DFT results

| Crystal | Symmetry | Case | Functional | Remark | Result |
|---|---|---|---|---|---|
| Cd$_2$Hg$_4$Se$_3$S$_3$ | P1, no. 1 | - | DFT (PBEsol) | - | ΔH$_f$ -0.34 eV per atom |
| IrPt (10$\bar{1}$1) | R$\bar{3}$m, no. 166 | film thickness 9.5 Å | optB88-vdW | doubtful: it includes the strain energy of another functional's geometry | specific surface energy 2.53 J/m2 |
| Ba$_2$SrGa (110) | P4/mmm, no. 123 | film thickness 14.5 Å | DFT (PBEsol) | - | calculated energy band gap 0.00 eV |
| benitoite-type BaSi$_4$O$_9$ | - | Br-for-O substitution (Br$_\text{O}$) (2-fold site), 1 out of 18 | DSH | - | calculated E$_{gap}$ (HOMO-LUMO) 3.907 eV; total spin moment m$_s$ of the cell 1 μB; highest spin magnetic moment among all atomic sites 0.097 μB |
| PdAg (11$\bar{2}$0) | P$\bar{6}$m2, no. 187 | film thickness 8.4 Å | r2SCAN meta-GGA | doubtful | electronic DOS in a window of about ±0.2 eV centered on the Fermi energy 0.710 states/eV per atom |
| ordered Ga$_{0.6}$Al$_{0.4}$Sb (100) | C2, no. 5 | film thickness 9.7 Å | DFT (PBEsol) | - | specific surface energy 0.70 J/m2 |
| CaNb$_6$Sn$_6$ | P6/mmm, no. 191 | Bi-for-Sn substitution (Bi$_\text{Sn}$) (site 2 of 3), 1 out of 18 | r2SCAN+rVV10 | - | substitution energy E$_{sub}$ 0.32 eV |
| Ta3V2N5 | P-6m2 | - | r2SCAN meta-GGA | - | a-axis length 2.873 Å; lattice parameter c 13.91 Å |
| GeP | R3m, no. 160 | ultrathin sheet, 2 layers thick | DFT (PBEsol) | doubtful | electron affinity χ 4.65 eV |
| CaNi$_4$Sn$_2$ (101) | I4/mcm, no. 140 | film thickness 8.1 Å | HSE06 hybrid DFT | - | work function 3.93 eV |
| Hf$_5$C$_4$N (110) | I4/m, no. 87 | film thickness 10.3 Å | r2SCAN meta-GGA | doubtful | work function 3.37 eV |
| RhPt8Al2 | C2/m | (001) surface, 11.8 Å film | HSE06 hybrid DFT | - | work function 4.83 eV |
| RhSb | - | (001)-cut slab, thickness ≈ 10 Å, As substituted for the outermost Sb | DFT (PBEsol) | - | average nearest-neighbour interatomic distance 2.550 Å; distance between the outermost atomic planes 7.925 Å; first-neighbor distance from a substitutional site to the film's host atoms 2.495 Å |
| BaMoFeP$_2$ (100) | I$\bar{4}$m2, no. 119 | film thickness 3.9 Å | r2SCAN meta-GGA | - | electronic DOS in a window of about ±0.2 eV centered on the Fermi energy 0.405 states/eV per atom; spin polarization near the Fermi level 16.28 %; highest spin magnetic moment among all atomic sites 2.563 μB |
| HgIn4As4Se | R3m | (11-20) surface, 4.3 Å film | DFT (PBEsol) | - | specific surface energy 0.36 J/m2 |
| ordered MgHf$_{0.5}$Ti$_{0.5}$P$_2$ | P$\bar{1}$, no. 2 | - | DFT (PBEsol) | - | volume 17.5 Å3/atom |
| BaAg2SnTeS2Se | P1 | - | MACE-MPA-0 (machine-learned potential) | - | G$_{VRH}$ 10.58 GPa; Hill Young's modulus E$_H$ 27.78 GPa; highest Γ-point phonon frequency of the simulation cell 301.9 cm-1; VRH Poisson's ratio 0.312; longitudinal wave velocity of the polycrystalline aggregate 2.699 km s⁻¹; shear sound speed (polycrystalline) 1.409 km s⁻¹ |
| Co$_3$Cu$_2$Al$_8$ | Cmmm, no. 65 | Ir-for-Co substitution (Ir$_\text{Co}$) (8-fold site), 1 out of 6 | HSE06 hybrid DFT | - | electronic DOS in a window of about ±0.4 eV centered on the Fermi energy 0.242 states/eV per atom |
| Ta4WSe10 | - | Sb substituting for Ta (site 4 of 4) in a sheet, 1 in 8 | HISS | - | work function 5.61 eV |
| Mg$_3$Hf$_2$ (11$\bar{2}$0) | R$\bar{3}$m, no. 166 | film thickness 9.5 Å | DFT (PBEsol) | - | work function 3.47 eV |
| YRh2PdGa4 | R-3m | - | HISS | - | electronic DOS in a window of about ±0.4 eV centered on the Fermi energy 0.320 states/eV per atom |
| MgIrP | Pnma, no. 62 | neutral P antisite on the Mg site (P$_\text{Mg}$), 24-atom host supercell | DFT (PBEsol) | - | electronic DOS in a window of about ±0.4 eV centered on the Fermi energy 0.362 states/eV per atom |
| KSnH | Ama2 | (100) surface, 11.7 Å film | sX-LDA | - | calculated lowest direct bandgap 0.581 eV |
| CaCu2Sb2O4Se2 | I4/mmm | - | DFT-LDA | - | electronic DOS in a window of about ±0.4 eV centered on the Fermi energy 0.374 states/eV per atom |